DFT results

PuRuB4 (Cmmm) (+3% uniaxial strain along [010]) was studied in r2SCAN (remark: not the ground state), where its density of states within about 0.4 eV of the Fermi level equals 0.405 states/eV per atom, its spin polarisation near the Fermi level equals 50.84 %, its largest spin moment on one atom equals 4.729 μB, its energy relative to the unstrained cell equals 12.41 meV/atom and its uniaxial stress, positive in tension equals 12.92 GPa.
Within CAM-B3LYP, C10H10F4N2Zn (P21/c) is found to have a theoretical band gap of 6.5 eV.
NbCo3Ge2 (P4/mmm) was studied in GAM, where its density of states within about 0.2 eV of the Fermi level equals 0.645 states/eV per atom, its spin polarisation near the Fermi level equals 20.83 % and its largest spin moment on one atom equals 0.612 μB.
Within HSE06, AlMnLa3S7 (P63) (FM ordering) (remark: doubtful: it includes the strain energy of another functional's geometry) is found to have an energy of formation of -2.0 eV per atom.
Within PBEsol, Al3In4Sb4As3 (Imm2) is found to have a theoretical band gap of 0.2 eV.
Within PBEsol, NaGaCl3Br (Cc) is found to have a density of 2.607 g/cm³, a mean distance to the nearest neighbour of 2.337 Å, a lattice constant a of 9.820 Å, a lattice constant b of 10.09 Å, a lattice constant c of 7.175 Å and a β of the conventional cell of 90.35 °.
Within LDA, Ni2Pt5Co2Pd (P2/m) is found to have a density of states within about 0.2 eV of the Fermi level of 1.307 states/eV per atom, a spin polarisation near the Fermi level of -42.58 % and a largest spin moment on one atom of 1.833 μB.
In2ZnSe4 (R3m) was studied in r²SCAN+D3(BJ), where its mean electron mass equals 0.09 electron masses.